Computed values

| Formula | Space group | System | Method | Remark | Result |
|---|---|---|---|---|---|
| wurtzite AlN | - | complex of calcium substituting for aluminum and silicon substituting for aluminum, lowest-energy structure taken separately for each charge | hybrid DFT (HSE06) | not checked against measurements | transition level above valence band (+1/0) 0.67 eV; pressure coefficient of the transition level's height above the valence band (+1/0) 1 meV/GPa; pressure coefficient of the transition level's depth below the conduction band (+1/0) 42 meV/GPa |
| reaction Rh(C2H4)2(acac)* → Rh(C2H4)2* + acac* on Rh(111) precovered with 10.2 Si per nm² | - | 1.57 nm² cell, acac: acetylacetonate | rev-vdW-DF2 | this method missed its lab check on clean surfaces' barriers; the saddle has no imaginary mode on a rigid slab; the surface itself rearranges; the clean surface's value is doubtful | energy of the transition state less that on the clean surface, both relative to the gas -1.59 eV |
| MFM capacitor at 0 V (ferroelectric: Pca21 Hf₀.₅Zr₀.₅O₂ (111), both electrodes: Rh (111)) | - | 6 cation planes thick, ordered alloy, fcc Rh strained to fit the film, abrupt single-domain model, polarization counted from cubic fluorite, with 1/2 N added for each outermost cation at its top interface, polarized away from the top interface | PBEsol on r2SCAN+rVV10 geometries | the same calculation in HSE06 missed its lab check | electron barrier (interface that the polarization points away from) 2.34 eV; electron barrier (interface that the polarization points toward) 1.90 eV; hole barrier (interface that the polarization points away from) 1.69 eV; hole barrier (interface that the polarization points toward) 2.12 eV |
| Ta | Im3̄m | Ni on Ta's site at the 1/2⟨111⟩ screw dislocation, b = 1/2⟨111⟩, ξ ∥ ⟨111⟩, defect repeated periodically every 8.5 Å along the line | DFT (PBEsol) | the same calculation in r2SCAN missed its lab check | binding energy to the dislocation (positive if they attract) 0.15 eV |
| amorphous In-Ga-Zn-O (In:Ga:Zn = 1:4:1) | - | Zn atom (bonded to 4 O; 3.28 Å from the defect) at interstitial H (charge -1; as H on metal; nearest metals In at 1.8 Å, Ga at 2.2 Å, Ga at 2.5 Å, Ga at 2.7 Å and In at 2.8 Å) | DFT (r2SCAN) | not checked against measurements; a learned potential made the glass; usually not the lowest form at this charge; includes a lasting rearrangement of the glass; without the cell's charged background, about 0.2 eV higher per unit of positive charge; with the core hole its sign may differ | initial-state Zn 1s binding-energy shift (relative to its element's mean in the defect-free film) -0.07 eV; initial-state Zn 1s binding-energy shift (relative to the same atom without the defect) -0.43 eV |
| hafnium nitride HfN | Fm3̄m | dissolved Nb, element-rich limits at μ_i = μ_i(pure element) or where a vacancy formation energy reaches zero, other compounds neglected | DFT (r2SCAN) | this method missed its lab check | equilibrium activation energy of diffusion by Hf vacancies, from its most stable site (Hf-rich) 5.42 eV; equilibrium activation energy of diffusion by Hf vacancies, from its most stable site (N-rich) 4.53 eV |
| [Cd(SO₄)(OH)(H₂O)₃]⁻ dissolved in water | - | distorted trigonal bipyramidal, singlet, ligand bound by 1 sulfuryl O; ligand, in any protonation state: sulfate | B3LYP-D4/C-PCM with no outer waters | - | highest harmonic wavenumber 3830 cm-1 |
| Sc-substituted Pbca Hf₀.₂₅Zr₀.₇₅O₂ (antipolar orthorhombic), Sc/(all cations) = 6.25%, compensating O vacancy site fraction = 1.56% | - | no applied stress, one SQS realization with cell contents Zr₂₃Hf₇Sc₂O₆₃ | HSE06 on r2SCAN+rVV10 geometries | not checked against measurements | energy relative to the polar Pca21 phase -6.0 meV per formula unit |